Mo(HI)(NH)I on β-Mo$_{2}$N(001) with both Mo and N atoms in the terminating layer by rev-vdW-DF2 (remark: the program warned about an electronic state; some starts fell apart, so it may be short-lived) => N–H bond length in the adsorbate 1.02 Å